Simulation summary

Task: estimate the DFT-PBEsol result for Rh₅B₄ (No. 194).
Answer: ΔE_f -0.40 eV atom⁻¹

Task: estimate the RPBE result for ordered In₀.₅Ga₀.₅ (No. 166).
Answer: ΔE_f 0.04 eV atom⁻¹

Task: estimate the MACE-MPA-0 (machine-learned potential) result for alpha-CsReO4 (I41/amd).
Answer: ΔE_f -2.07 eV atom⁻¹
Measurements on CsReO4 (Pnma) find a formation enthalpy of -1076 kJ/mol, or -1.859 eV/atom (298 K).

Task: estimate the DFT-PBE result for PdNiAu₂Sn₄ (No. 164).
Answer: ΔE_f -0.29 eV atom⁻¹

Task: estimate the DFT-PBE result for VNbC₂ (No. 187).
Answer: ΔE_f -0.13 eV atom⁻¹

Task: estimate the DFT (LDA) result for CsHgBr3 (Pm-3m) (remark: doubtful: it includes the strain energy of another functional's geometry).
Answer: ΔE_f -1.30 eV atom⁻¹

Q: What does optB88-vdW give for W₂MoNbS₈ (No. 156) (remark: doubtful: it includes the strain energy of another functional's geometry)?
A: The ΔE_f is -1.03 eV atom⁻¹.

Q: What does WC give for TaVCN (No. 160) (remark: doubtful: it includes the strain energy of another functional's geometry)?
A: The ΔE_f is -0.89 eV atom⁻¹.